According to r2SCAN+rVV10, Hf(OEt)4 adsorbed on TiN(111), with a full layer of NH in the places of the next N (adsorbed as the whole molecule, 0.68 per square nanometre) (remark: an idealized termination) has a Q_Bader(adsorbate), net of -0.12 e and a work function shift upon adsorption of 1.17 eV.
At the r2SCAN on HSE06 geometries level, O-site F in rutile (titanium(IV) oxide) (charge 0, spin 1/2, about Cs symmetry, nucleus: Ti with 6 O at 1.92 to 2.00 Å, 3.5 Å from the atom with the most spin) shows a Voronoi spin population of the atom of 0.031 electrons.
According to r2SCAN+rVV10, COS adsorbed on Ru(0001), with a quarter layer of O in hcp hollows (2×2) (coverage 0.99 per nm², intact) (remark: partly dissociated, with a bond stretched by over 18%; at best metastable, as a reacted form is lower in r2SCAN+rVV10) has a Q_Bader(adsorbate), net of -0.67 e and a work function shift upon adsorption of 0.14 eV.
At the LAK on r2SCAN geometries level, an O atom (bonded to 2 Ga; to 3 Ga without the defect; 2.50 Å from the defect) at an O vacancy (charge +2; the missing O was bonded to 2 In and 2 Ga; nearest metals Ga at 2.0 Å, In at 2.4 Å, In at 3.0 Å, Ga at 3.1 Å and In at 3.3 Å) in In-Ga-O in the amorphous phase (In:Ga at. ratio 1:5) (remark: such values missed their lab check; a learned potential made the glass; includes a lasting rearrangement of the glass; the sign means little, as η is near 1) shows a C_Q(¹⁷O) of 5.33 MHz.
According to rev-vdW-DF2, CH4 adsorbed on W(110) has a ΔZPVE on adsorption of 0.01 eV, an adsorbate net charge from Bader charge analysis of -0.03 e, a work-function difference between the surface with and without the adsorbate, one adsorbate per 1.14 nm² of -0.09 eV and a highest harmonic vibrational frequency of the adsorbate of 3054 cm⁻¹.
According to rev-vdW-DF2 on r2SCAN+rVV10 geometries, one Ir atom on free-standing graphene with a divacancy whose 4 rim atoms are each terminated by one H (remark: not checked against measurements; leaving the opening costs more; a lower state that displaces an atom of the sheet isn't counted) has a barrier to cross the sheet from its most stable binding site of 1.74 eV.
At the r2SCAN molecular dynamics level, the Si primary knock-on atom (PKA) in elemental silicon (Si) (Fd3̄m) (PKA bonded to 4 Si, 144-atom supercell, T = 0 K, recoil about 3° off [311] and 32° from the direction to a bonded neighbor, impact parameter 1.2 Å with the Si atom 2.0 Å ahead, single trajectory at a PKA energy of 11.9 eV) (remark: an atom ends near the limit at which its site counts as vacant; from the last frame, without relaxing) shows a number of Si lattice sites left unoccupied of 0.00.
At the PBEsol (partly with r2SCAN force constants) + T-matrix and Boltzmann transport level, Ga-site Y in gallium monophosphide (GaP) (electrically neutral, 1x10^20 defects/cc) (remark: the same calculation in r2SCAN missed its lab check; from a small supercell, whose images affect the defect strongly) shows a lattice thermal conductivity κL at 300 K in the mass-only approximation for defect scattering of 83.5 W/(m K) and a LTC at 300 K with the defect modelled solely by changes in interatomic force constants of 31.2 W/(m K).
According to DD-r2SCAN, a C interstitial in α-quartz silicon(IV) oxide (total spin moment of 0 μB in the +2 charge state and 1 μB in the +1 charge state) (remark: the same atoms are lower as another defect; one charge is never the lowest (negative U)) has a charge-state transition level (+2/+1) referenced to the VBM of 4.65 eV and a charge-state transition level (+2/+1) under the CBM of 5.94 eV.
At the RPBE//rev-vdW-DF2 level, the surface reaction CH₃CH₂OH_ads → CH₃CHOH_ads + H_ads on Rh(111) with 9.9 × 10¹⁴ cm⁻² of preadsorbed CO (slab cell with a surface area of 1.01 nm²) (remark: the barrier may be too high, as the path starts above the reactants' lowest state; the barrier may be too low, as DFT didn't follow the whole path; any barrier to entering the layer is left out) shows a transition-state energy referenced to the vapour-phase reactant of 1.21 eV.
According to DFT-HSE06, an N vacancy near the interface of SiO2 on Si3N4 (1.8 Å into the amorphous Si3N4 from interface 1, at a site bonded to 3 Si) (remark: one site in one model; a metastable level; the defect moves or rebonds away from this site; this method missed its lab check) has a +1/0 CTL referenced to the VBM of amorphous Si₃N₄ of 2.47 eV, a trap depth below the conduction band of amorphous Si₃N₄, +1/0 transition of 1.98 eV, a +1/0 CTL referenced to the VBM of amorphous SiO₂ of 4.88 eV, a trap depth below the conduction band of amorphous SiO₂, +1/0 transition of 2.59 eV, a 0/-1 CTL referenced to the VBM of amorphous Si₃N₄ of 2.34 eV and a trap depth below the conduction band of amorphous Si₃N₄, 0/-1 transition of 2.10 eV.
At the ωB97M-V//r2SCAN+rVV10 level, SiF₂ on a suspended single layer of MoS₂ (adsorbed as the whole molecule, 0.72 per square nanometre) (remark: not checked against measurements) shows a ΔE_ads (negative means binding) of -0.26 eV.
At the PBE0-D3(BJ) level, the gas-phase reaction B(NEt2)3 + H2O → B(NEt2)2(OH) + HNEt2 shows a modulus of the imaginary harmonic frequency of the transition structure of 1284 cm⁻¹, a RTS(O-H) for bond breaking of 1.214 Å, a RTS(B-N) for bond breaking of 1.603 Å, a N-H distance of the forming bond at the TS of 1.287 Å and a B-O distance of the forming bond at the TS of 1.800 Å.
At the DFT-r2SCAN level, N on O's site in amorphous In-Ga-Zn oxide (In:Ga:Zn = 1:2:1) (at an O site originally bonded to Ga at 1.84 Å, Ga at 1.93 Å, In at 2.10 Å, Zn at 2.30 Å) (remark: a learned potential made the glass; not checked against measurements, and a related check on crystals missed; one site in one model) shows a charge-state transition level (+1/-1) referenced to the VBM of 0.61 eV.
According to B2GP-PLYP-D3(BJ)//ωB97X-D3(BJ), the gas-phase ion-pair dissociation e⁻ + SbH₂F → SbHF⁺ + H⁻ + e⁻ (remark: not checked against measurements) has a thermodynamic energy threshold E_thr at 0 K of 10.78 eV.
At the DFT-PBEsol level, (101̄3)[12̄10] symmetric tilt grain boundary in hcp Os (remark: not checked against measurements) shows a W_sep of 7.29 J/m².
According to r2SCAN+rVV10 on rescaled rev-vdW-DF2 geometries, the Ni_Pt defect 4.0 Å beneath the Si-terminated (011) surface of PtSi (cell edges b₀ < a₀ < c₀) (remark: the same calculation in rev-vdW-DF2 missed its lab check on pure metals) has an E_sub (Ni replacing Pt, vs. solid Pt and FM solid Ni) of 0.42 eV.
According to PBE0-D3(BJ)//ωB97X-D3(BJ), the gas-phase reaction e + CrO₂Cl(NH₂) → NH₂⁺ + CrO₂Cl + 2e (remark: not checked against measurements; the double hybrid and the other functionals disagree) has a thermodynamic energy threshold E_thr at 0 K of 13.90 eV.
According to RPBE ΔSCF on r2SCAN+rVV10 geometries, a C atom (in C4FeO4; bonded to O and Fe, and to Cu of the surface; one of 2 alike) of reacted Fe(CO)5 (split into C4FeO4 (on Cu) and CO (on Cu)) on bare Cu(111) surface (at a coverage of 1.14/nm²) (remark: its lab check passed, but had no case like this; other products may be lower) has a binding energy of the C 1s photoemission line (zero at the Fermi level, calibrated using one measured line) of 285.71 eV.
According to B2GP-PLYP-D3(BJ)//ωB97X-D3(BJ), the gas-phase DI process e⁻ + SiH₃(NCO) → 2e⁻ + SiH₃⁺ + NCO (remark: not checked against measurements) has a thermodynamic energy threshold E_thr at 0 K of 13.08 eV.
At the HSE06 + Boltzmann transport with a constant relaxation time level, BaIn (Cmcm) (crystal structure from r2SCAN, cell edges c, a, b in order of increasing length) (remark: the same calculation in r2SCAN missed its lab check on Hall coefficients for a constant mean free path; the mean Hall coefficient's sign depends on the scattering that is assumed) shows an ordinary Hall effect (OHE) coefficient in a weak a-axis magnetic field at 295 K (negative for electrons) of -13.1 ×10⁻¹⁰ m³/C, an ordinary low-field Hall coefficient RH for B ∥ b at 295 K (negative for electrons) of -0.567 ×10⁻¹⁰ m³/C, a 295 K low-field ordinary Hall coefficient (B along c, electrons negative, holes positive) of -19.2 ×10⁻¹⁰ m³/C and an orientationally averaged weak-field ordinary Hall coefficient at 295 K of -11.0 ×10⁻¹⁰ m³/C.
According to scalar-relativistic r2SCAN, an isolated neutral Na–Kr atom pair (lowest electronic state found, unrestricted calculation) has an expectation value of the S² operator with the atoms 1.1 Å apart of 0.75, an expectation value of the S² operator with the atoms 1.2 Å apart of 0.75, an expectation value of the S² operator with the atoms 1.3 Å apart of 0.75, an expectation value of the S² operator with the atoms 1.4 Å apart of 0.75, an expectation value of the S² operator with the atoms 1.5 Å apart of 0.75 and an expectation value of the S² operator with the atoms 1.6 Å apart of 0.75.
According to PBEsol (partly with r2SCAN force constants) + T-matrix and Boltzmann transport, O-site N in monoclinic hafnium(IV) oxide (orientation average for 1×10²⁰ defects per cm³ of charge -1 on 3-coordinated O sites, excluding phonon scattering by free carriers) (remark: the same calculation in r2SCAN missed its lab check on dopants that give free carriers; the defect's scattering is probably a little low; the host's anharmonic force constants fit less well than usual) has a lattice thermal conductivity (T = 300 K, boundary mean free path Λb = 20 nm) of 5.23 W/(m K), a lattice thermal conductivity (T = 300 K, boundary mean free path Λb = 100 nm) of 8.23 W/(m K) and a lattice thermal conductivity (T = 300 K, boundary mean free path Λb = 1000 nm) of 11.4 W/(m K).
At the r2SCAN on r2SCAN+rVV10 geometries level, the 180° DW on (213̄0) in wurtzite-type Al₀.₈₇₀Sc₀.₁₃₀N (stepped IDB* (a kink each 2½ cells), propagating through movement of those kinks, one randomly drawn configuration (216 sites)) (remark: not checked against measurements) shows a domain wall energy of 240 mJ/m².